First-principles data

Zn2TeSe (space group P-4m2, tetragonal) | Stillinger-Weber (force field) | energy of mixing ΔE_mix (reference states: ZnTe and ZnSe, both in space group F-43m): 16.91 meV per atom